| formula | symmetry | system | functional | remark | result |
|---|---|---|---|---|---|
| F-43m BeTe(100) on I-42d ZnSnAs2(100), fit 3 | - | - | r²SCAN+rVV10 with dielectric-dependent hybrid r²SCAN band edges | not checked against measurements | valence offset (film less substrate) -0.34 eV; conduction offset (film less substrate) 1.76 eV |
| triclinic Hg2(H4TeO6)(H6TeO6)·2H2O | P-1, no. 2 | - | r²SCAN+rVV10 | - | field gradient Vzz (Hg) -55.4 ×10²¹ V/m²; field gradient's asymmetry (Hg) 0.28; quadrupole coupling size (Hg) 518 MHz; highest NQR line (Hg) 263 MHz |
| Ge0.938V0.062S | Pnma, no. 62 | disordered solid solution | r²SCAN+rVV10 | - | mean sizes of spin moments in atomic spheres (V) 2.33 μB |
| phase Egg (AlSiO3(OH)) | - | - | r2SCAN | - | hole polaron mass 9.5 m_e |
| Na6IrO6(O2) | P-1 | - | r2SCAN | - | field gradient Vzz (Ir) -14.0 ×10²¹ V/m²; field gradient's asymmetry (Ir) 0.22; quadrupole coupling size (Ir) 276 MHz; highest NQR line (Ir) 139 MHz |
| hexagonal Sc3ZnO | P6_3/m, no. 176 | - | r2SCAN | - | electrons outside the atoms per formula unit 0.08 |
| tetragonal ZrVPd6 | P4/mmm, no. 123 | - | r²SCAN+SOC | - | orbital moments (spins along c, V) 0.000 μB; orbital moments (spins along a, Zr) 0.005 μB; orbital moments (spins along a, V) -0.018 μB |
| RhGeTe3 | R-3 | F on Te's site | HSE06 | - | transition level above valence band (+1/0) 0.28 eV; transition level below conduction band (+1/0) 0.32 eV; transition level above valence band (0/-1) 0.49 eV; transition level below conduction band (0/-1) 0.11 eV |
| monoclinic PtAuSbO6 | C2/c, no. 15 | - | r2SCAN | - | elastic constant (C11) 239 GPa; elastic constant (C12) 112 GPa; elastic constant (C13) 95.3 GPa; elastic constant (C22) 307 GPa; elastic constant (C23) 99.9 GPa; elastic constant (C33) 185 GPa |
| trigonal BaHgUBr6 | P-31c, no. 163 | - | r²SCAN+rVV10 | - | quadrupole coupling size (Hg) 12.8 MHz; highest NQR line (Hg) 6.42 MHz |
| orthorhombic Cs3KAu2O | Immm, no. 71 | 197Au nuclear gamma resonance (NGR) spectrum | r2SCAN | - | quadrupole splitting (Au) -0.24 mm/s; field gradient Vzz (Au) -2.12 ×10²¹ V/m²; field gradient's asymmetry (Au) 0.67 |
| monoclinic aluminum selenide | Cc, no. 9 | Al-site Mn (Mn_Al), 4a site at (0.03, 0.25, 0.5) | r²SCAN+rVV10 with HSE06 band edges | - | transition level above valence band (0/-1) 0.84 eV |